With transition-state theory on ωB97M-V//r2SCAN+rVV10, we obtain for the reaction FC6H4NH2* → FC6H4NH2 at a full inhibitor layer of FC6H4NH2 (bound by FC6H4NH2 + OH* → C6H5NF* + H2O; 3.6 per nm²) on a-Al2O3 (7.2 OH/nm²) (slab cell with a surface area of 1.11 nm²) (remark: r2SCAN+rVV10 missed its lab check on layers' densities and losses; no saddle was found; one patch of a glass that a learned potential made; the loss may only thin the layer; the slab has a lower form; with estimated vibrations) a log10 of the net rate per site in s⁻¹, ignoring competing reactions (150 °C) of 1.1, a log10 of the net rate per site in s⁻¹, ignoring competing reactions (250 °C) of 4.5, a log10 of the net rate per site in s⁻¹, ignoring competing reactions (350 °C) of 6.8 and a log10 of the net rate per site in s⁻¹, ignoring competing reactions (450 °C) of 8.4.

Calculations on the reaction O-H* + HfCl4 → O-HfCl3* + HCl at a full inhibitor layer of butyltrihydroxysilane (bound by Si(nBu)(OH)3 + H* → SiC4H11O2* + H2O; 2.8 per nm²), less one molecule per cell, on a-SiO2 (4.1 OH/nm²) (A = 1.45 nm², P = 10 Pa) with transition-state theory on r2SCAN+rVV10 (remark: not checked against measurements; one patch of a glass that a learned potential made; the slab has a lower form; the top may be a constrained point on the way into the layer; with estimated vibrations) yield a log10 of the net rate per site in s⁻¹, ignoring competing reactions (150 °C) of 4.2, a log10 of the net rate per site in s⁻¹, ignoring competing reactions (250 °C) of 4.1 and a log10 of the net rate per site in s⁻¹, ignoring competing reactions (350 °C) of 4.1.

Calculations on the reaction RuO4 → RuO3* + O* at a full inhibitor layer of bis(dimethylamino)dimethylsilane (bound by SiMe2(NMe2)2 → SiC6H17N2* + ½ H2; 1.9 per nm²) on bare Ru(0001) (1.57 nm² cell, gas at 10 Pa) with transition-state theory on r2SCAN+rVV10 (remark: not checked against measurements; from a constrained structure, not a true saddle; other bonds change too; the adsorbed precursor is ionized, so this holds only at about one per cell; the inhibitors move aside, over an unknown barrier; with estimated vibrations) yield a log10 of the net rate per site in s⁻¹, ignoring competing reactions (150 °C) of 4.3, a log10 of the net rate per site in s⁻¹, ignoring competing reactions (250 °C) of 4.3 and a log10 of the net rate per site in s⁻¹, ignoring competing reactions (350 °C) of 4.2.

With transition-state theory on optB88-vdW//r2SCAN+rVV10, we obtain for the reaction WF6 → WF5* + F* at a full inhibitor layer of acetic acid (bound by AcOH + NH2* → C2H3O2* + NH3; 4.3 per nm²), less one molecule per cell, on amorphous Si3N4 with 4.3 NH2 and 4.3 NH per 100 Å² of surface (A = 1.16 nm², P = 10 Pa) (remark: not checked against measurements; its edge-sharing tetrahedra may be unusually reactive; one patch of a glass that a learned potential made; the product can fall back, so it assumes a further step that takes 1 s; the slab has a lower form; with estimated vibrations) a log10 of the net rate per site in s⁻¹, ignoring competing reactions (250 °C) of -2.8, a log10 of the net rate per site in s⁻¹, ignoring competing reactions (400 °C) of -4.9 and a log10 of the net rate per site in s⁻¹, ignoring competing reactions (550 °C) of -6.2.

Calculations on the reaction Ru(EtCp)2 → C14H17Ru* + H* (by C-H scission; Ru(EtCp)2 = bis(ethylcyclopentadienyl)ruthenium) at a full inhibitor layer of butylphosphonic acid (bound by BuPO3H2 → PC4H10O3* + ½ H2; 5.4 per nm²) on bare Cu(111) (1.48 nm² cell, gas at 10 Pa) with transition-state theory on r2SCAN+rVV10 (remark: not checked against measurements; a surface atom is drawn up, over an unknown barrier; from a constrained structure, not a true saddle; the final products' energy is unknown; with estimated vibrations) yield a log10 of the net rate per site in s⁻¹, ignoring competing reactions (150 °C) of -38.6, a log10 of the net rate per site in s⁻¹, ignoring competing reactions (250 °C) of -31.4 and a log10 of the net rate per site in s⁻¹, ignoring competing reactions (350 °C) of -26.4.

With transition-state theory on rev-vdW-DF2//r2SCAN+rVV10, we obtain for the reaction HfCp(NMe2)3 → C11H22HfN3* + H* (by C-H scission; HfCp(NMe2)3 = (cyclopentadienyl)tris(dimethylamido)hafnium) at a full inhibitor layer of ethanol (bound by EtOH → C2H5O* + ½ H2; 6.7 per nm²) on clean W(110) (A = 1.48 nm², P = 10 Pa) (remark: not checked against measurements; a product has no bond to the surface, and might desorb; an unconfirmed saddle; assumes that the H is carried off; with estimated vibrations) a log10 of the net rate per site in s⁻¹, ignoring competing reactions (150 °C) of -28.6, a log10 of the net rate per site in s⁻¹, ignoring competing reactions (250 °C) of -24.5 and a log10 of the net rate per site in s⁻¹, ignoring competing reactions (350 °C) of -21.7.

With transition-state theory on optB88-vdW//r2SCAN+rVV10, we obtain for the reaction CH3O3S* + H* → MeSO3H at a full inhibitor layer of methanesulfonic acid (bound by MeSO3H + OH* → CH3SO3* + H2O; 4.2 per nm²) on a-HfO2 (6.7 OH/nm²) (slab cell with a surface area of 1.19 nm²) (remark: r2SCAN+rVV10 missed its lab check on layers' densities and losses; a higher saddle may lie on the way; one patch of a glass that a learned potential made; the loss may only thin the layer) a log10 of the net rate per site in s⁻¹, ignoring competing reactions (150 °C) of -6.6, a log10 of the net rate per site in s⁻¹, ignoring competing reactions (250 °C) of -1.7, a log10 of the net rate per site in s⁻¹, ignoring competing reactions (350 °C) of 1.5 and a log10 of the net rate per site in s⁻¹, ignoring competing reactions (450 °C) of 3.9.